Simulation summary

DFT-LDA predicts that Zn$_4$CoMn in P4/mmm, tetragonal (-2% uniaxial strain along [100]) has an electronic DOS in a window of about ±0.2 eV centered on the Fermi energy of 0.607 states/eV per atom, a spin polarization near E$_F$ of -29.94 % and a largest local magnetic moment (spin contribution) of 2.544 μB.
DFT-LDA predicts that V$_2$TaHfGe$_2$ in P4mm, tetragonal has an electronic DOS in a window of about ±0.2 eV centered on the Fermi energy of 0.395 states/eV per atom.
r²SCAN+SOC gives CaAg4Zn2 in I4/mmm an electronic DOS in a window of about ±0.2 eV centered on the Fermi energy of 0.338 states/eV per atom.
r2SCAN meta-GGA predicts that ZrTa in P4/nmm (on the lattice of ZrMo) has an electronic DOS in a window of about ±0.2 eV centered on the Fermi energy of 1.147 states/eV per atom, a Fermi velocity averaged over the Fermi surface of 4.400 10⁵ m/s, a free-carrier plasma energy averaged over all directions of 6.211 eV, a basal-plane Drude plasma energy ħω_p of 6.734 eV, a c-axis Drude plasma frequency of 5.001 eV and a ρ × λ (directional average) of 6.562 10⁻¹⁶ Ω m².
r2SCAN meta-GGA predicts that Cu$_2$ZrHf in P4mm, tetragonal (on the lattice of HfZrAg2) has an electronic DOS in a window of about ±0.2 eV centered on the Fermi energy of 0.617 states/eV per atom, a Fermi velocity averaged over the Fermi surface of 4.089 10⁵ m/s, a free-carrier plasma energy averaged over all directions of 4.168 eV, a basal-plane Drude plasma energy ħω_p of 4.561 eV, a c-axis Drude plasma frequency of 3.242 eV and a ρ × λ (directional average) of 13.07 10⁻¹⁶ Ω m².
r2SCAN meta-GGA predicts that Mo$_3$TiC$_2$N$_2$ in P-3m1, trigonal has an electronic DOS in a window of about ±0.2 eV centered on the Fermi energy of 0.439 states/eV per atom.
HSE06 hybrid DFT predicts that Zr$_2$HfSc in Cmmm, orthorhombic has an electronic DOS in a window of about ±0.2 eV centered on the Fermi energy of 1.087 states/eV per atom and a Fermi velocity averaged over the Fermi surface of 3.695 10⁵ m/s.
HSE06 hybrid DFT gives InPd$_2$Y in Fm-3m, cubic an electronic DOS in a window of about ±0.2 eV centered on the Fermi energy of 0.414 states/eV per atom and a Fermi velocity averaged over the Fermi surface of 8.530 10⁵ m/s.
rVV10 predicts that VZrB$_4$ in P6/mmm, hexagonal has an electronic DOS in a window of about ±0.2 eV centered on the Fermi energy of 0.331 states/eV per atom.
DFT (PBEsol) gives TaTi2CN2 in Cm an electronic DOS in a window of about ±0.2 eV centered on the Fermi energy of 0.787 states/eV per atom, a spin polarization near E$_F$ of 7.01 %, a G$_{Hill}$ of 152.7 GPa, a VRH Young's modulus of 388.2 GPa, a largest local magnetic moment (spin contribution) of 0.148 μB and a free-carrier plasma energy averaged over all directions of 3.308 eV.
LAK predicts that GaRh$_2$BaAs in I4mm, tetragonal (+1% biaxial strain in the (100) plane, other dimensions held) has an electronic DOS in a window of about ±0.2 eV centered on the Fermi energy of 0.261 states/eV per atom.
HSE06 hybrid DFT predicts that NbTiHf$_2$Ge$_2$ in P-4m2, tetragonal has an electronic DOS in a window of about ±0.2 eV centered on the Fermi energy of 0.394 states/eV per atom.
r²SCAN+SOC gives Ti$_2$W$_5$Ta in I4/mmm, tetragonal an electronic DOS in a window of about ±0.2 eV centered on the Fermi energy of 1.059 states/eV per atom.
HSE06 hybrid DFT predicts that Mo2IrSi3 in P4/mmm (+2% biaxial strain in the (110) plane) has an electronic DOS in a window of about ±0.2 eV centered on the Fermi energy of 0.515 states/eV per atom, an energy relative to the unstrained structure of 9.092 meV/atom and an average of the two in-plane principal stresses (tension taken as positive) of 5.223 GPa.
r2SCAN meta-GGA gives TiPtCuIn in F-43m (on the lattice of TiNiCuIn) an electronic DOS in a window of about ±0.2 eV centered on the Fermi energy of 0.352 states/eV per atom and a Fermi velocity averaged over the Fermi surface of 3.047 10⁵ m/s.
v2-sregTM gives ZnAu$_2$Ag$_3$ in P4/mmm, tetragonal an electronic DOS in a window of about ±0.2 eV centered on the Fermi energy of 0.285 states/eV per atom.
HSE06 hybrid DFT gives TaTiN in P4/mmm, tetragonal an electronic DOS in a window of about ±0.2 eV centered on the Fermi energy of 0.226 states/eV per atom and a Fermi velocity averaged over the Fermi surface of 4.718 10⁵ m/s.
TM gives B2 RuAl in Pm-3m an electronic DOS in a window of about ±0.2 eV centered on the Fermi energy of 0.789 states/eV per atom and a Fermi velocity averaged over the Fermi surface of 5.595 10⁵ m/s.
HSE06 hybrid DFT gives ZnRb$_3$F$_6$ in P-1, triclinic (remark: doubtful: this method may have relaxed the cell to another structure than the given one) an electronic DOS in a window of about ±0.2 eV centered on the Fermi energy of 0.560 states/eV per atom.
r2SCAN meta-GGA gives CuSi in Pm-3m, cubic an electronic DOS in a window of about ±0.2 eV centered on the Fermi energy of 0.376 states/eV per atom and a Fermi velocity averaged over the Fermi surface of 12.23 10⁵ m/s.
WC gives SnRu$_3$Sc$_2$ in Cmmm, orthorhombic an electronic DOS in a window of about ±0.2 eV centered on the Fermi energy of 0.717 states/eV per atom.
r²SCAN-L gives Ag$_2$BaSi$_2$ in I4/mmm, tetragonal an electronic DOS in a window of about ±0.2 eV centered on the Fermi energy of 0.366 states/eV per atom.
SCAN predicts that CoSi in Pnma (-1.2% biaxial strain in the (001) plane) has an electronic DOS in a window of about ±0.2 eV centered on the Fermi energy of 0.439 states/eV per atom.
HSE06+D3(BJ) predicts that Pt$_3$TeS$_2$Se$_3$ in Cm, monoclinic (-3% uniaxial strain along [010], other dimensions held) has an electronic DOS in a window of about ±0.2 eV centered on the Fermi energy of 0.109 states/eV per atom, an energy relative to the unstrained structure of 13.11 meV/atom and a σ$_{uniaxial}$ (tensile > 0) of -7.446 GPa.
HSE06 hybrid DFT predicts that W$_2$SiGe in Pmmm, orthorhombic (on the lattice of Ti2SiGe) has an electronic DOS in a window of about ±0.2 eV centered on the Fermi energy of 0.577 states/eV per atom and a Fermi velocity averaged over the Fermi surface of 6.348 10⁵ m/s.
M06-SX gives Sc$_3$Sb$_2$ in R-3m, rhombohedral an electronic DOS in a window of about ±0.2 eV centered on the Fermi energy of 0.495 states/eV per atom.
HSEsol predicts that Al$_3$Mo$_4$ in P6/mmm, hexagonal (on the lattice of Nb4Al3) (remark: doubtful: the average over energy may be far from the value at the Fermi level itself, and can even change the other way) has an electronic DOS in a window of about ±0.2 eV centered on the Fermi energy of 0.522 states/eV per atom.
HISS predicts that YSm$_2$Zn in P4mm, tetragonal (on the lattice of MgSm2Y) has an electronic DOS in a window of about ±0.2 eV centered on the Fermi energy of 0.705 states/eV per atom, a spin polarization near E$_F$ of 7.82 % and a largest local magnetic moment (spin contribution) of 6.365 μB.
DFT (PBEsol) predicts that A15 V3Ir in Pm-3n (+3% uniaxial strain along [001], other dimensions held) has an electronic DOS in a window of about ±0.2 eV centered on the Fermi energy of 0.683 states/eV per atom, an energy relative to the unstrained structure of 16.78 meV/atom and a σ$_{uniaxial}$ (tensile > 0) of 13.00 GPa.
r2SCAN meta-GGA gives CeZn2GaAl in Imm2 an electronic DOS in a window of about ±0.2 eV centered on the Fermi energy of 0.345 states/eV per atom, a spin polarization near E$_F$ of 28.50 %, a G$_{Hill}$ of 56.07 GPa, a VRH Young's modulus of 136.2 GPa, a largest local magnetic moment (spin contribution) of 0.936 μB and a Poisson's ratio ν$_H$ in the Hill approximation of 0.215.
PBEsol+SOC gives AuPdAgLa in Pmmm, orthorhombic (on the lattice of LaRhPdAu) an electronic DOS in a window of about ±0.2 eV centered on the Fermi energy of 0.698 states/eV per atom and a Fermi velocity averaged over the Fermi surface of 4.053 10⁵ m/s.
HISS predicts that Ru6ZnSi in P4/mmm (on the lattice of Fe6ZnSi) has an electronic DOS in a window of about ±0.2 eV centered on the Fermi energy of 0.245 states/eV per atom.